DFT results

Calculations on MgKAs (P4/nmm) (+3% biaxial strain in the (100) plane) with HSE06@PBE yield a calculated band gap of 1.47 eV.
With PBE0, we obtain for AlB3N4 (P-6m2) (at 1.5 GPa) a calculated band gap of 4.15 eV.
Calculations on FeTiSr2O6 (Fm-3m) (on the lattice of Sr2HfFeO6) with AM05 yield a calculated band gap of 0.00 eV.
With MS2, we obtain for Ga8P3As5 (P2) (-1.5% uniaxial strain along [100]) a calculated band gap of 1.38 eV.
Calculations on Ta2SiGe (Pmmm) with rSCAN yield a calculated band gap of 0.00 eV.
When C (diamond, Fd-3m) is measured, the band gap is 5.45 eV (undoped). Calculations on BC8 C with GW (G0W0 from PBE) yield a calculated band gap of 3.69 eV.
Calculations on Sc2GaAlN4 (Cm) (-4.5% biaxial strain in the (001) plane) with HSE06 hybrid DFT yield a calculated band gap of 2.45 eV.
Calculations on Cu4CdMgSn2S8 (P-42m) with SCAN yield a calculated band gap of 0.41 eV.